K3BP2(110) in C2/c, No. 15, 18.5 Å slab by PET-OMat-S+D3(BJ) (machine-learned potential) → γ_surf 0.4 J m⁻²
Co5Pt2(001) in C2/m, No. 12, 11.4 Å slab by HSE06 (remark: doubtful: it includes the strain energy of another functional's geometry) → γ_surf 1.6 J m⁻²
YBiO4(010) in C2/c, No. 15, 16.6 Å slab by MACE-MPA-0+D3(BJ) (machine-learned potential) → γ_surf 1.4 J m⁻²
Hf2O in Pnnm, (010) surface, 8.5 Å film by vdW-DF-cx (remark: doubtful: it includes the strain energy of another functional's geometry) → γ_surf 3.0 J m⁻²
Zr4Ru in I4/m, (101) surface, 12.1 Å film by HSEsol (remark: doubtful: it includes the strain energy of another functional's geometry) → γ_surf 2.1 J m⁻²
Ba5AgZn4(110) in P4/mmm, No. 123, 5.7 Å slab by HISS (remark: doubtful: it includes the strain energy of another functional's geometry) → γ_surf 0.4 J m⁻²
SrCa4Au2 in P21/m, (001) surface, 8.1 Å film by MACE-MPA-0 (machine-learned potential) → γ_surf 0.4 J m⁻²
BaIrRhB2(100) in I-4m2, No. 119, 3.9 Å slab by MS-B86bl (remark: doubtful: it includes the strain energy of another functional's geometry) → γ_surf 1.5 J m⁻²